Computed values

* Mo$_2$Mn$_3$Fe (space group P6$_3$/mmc): r2SCAN states at the Fermi level 0.75 per eV per atom
* CuAuSb3 (space group P-6c2): r2SCAN states at the Fermi level 0.41 per eV per atom
* InIr$_4$Te$_8$ (space group F$\bar{4}$3m): r²SCAN+rVV10 states at the Fermi level 0.83 per eV per atom
* La$_3$YAs$_4$ (space group Cmmm): r²SCAN+rVV10 states at the Fermi level 0.040 per eV per atom
* YNiAl (space group Pnma): r2SCAN states at the Fermi level 0.50 per eV per atom
* Ni$_4$Ge$_3$Te (space group Pmm2): r2SCAN states at the Fermi level 0.62 per eV per atom
* YbPdGe$_2$ (space group Immm): r2SCAN states at the Fermi level 0.60 per eV per atom
* Ca$_2$Os$_2$Ge$_2$C (space group C2/m): r2SCAN states at the Fermi level 0.33 per eV per atom